DFT results

[r2SCAN+rVV10] α-cristobalite SiO₂(101) surface with a single-silanol density of 4.9 nm⁻², reaction O-AlEt2* + O3 → O-AlEt(CH2CH2-OOOH)* (oxidant's insertion; following O-H* + AlEt3 → O-AlEt2* + C2H6; the grafted Al is bonded to one O and one OH of the surface), periodic surface cell, 1.63 nm² (remark: not checked against measurements; a higher saddle may lie on the way; a lower path may exist; a spin crossing wasn't calculated; a structure isn't fully relaxed; an electron probably moves on adsorption; its electronic state is in doubt; one determinant describes ozone poorly; the surface has already gained unpaired spins): barrier height referenced to the adsorbed state = 0.99 eV